1. VRh in Cmmm, #65: r2SCAN mean density of states in a window of roughly ±0.2 eV centred on EF 0.584 states/eV per atom, average Fermi velocity 3.161 10⁵ m/s
2. Sr2PdIn2Sn4(101) slab in I4/mmm, #139, t_film = 5.7 Å: vdW-DF-C09 mean density of states in a window of roughly ±0.2 eV centred on EF 0.367 states/eV per atom
3. Ti4AuIn3(110) slab in P4/mmm, #123, t_film = 4.2 Å: PBEsol mean density of states in a window of roughly ±0.2 eV centred on EF 1.939 states/eV per atom
4. AuCu2Zn in Pmmm, #47: LDA mean density of states in a window of roughly ±0.2 eV centred on EF 0.277 states/eV per atom, average Fermi velocity 10.02 10⁵ m/s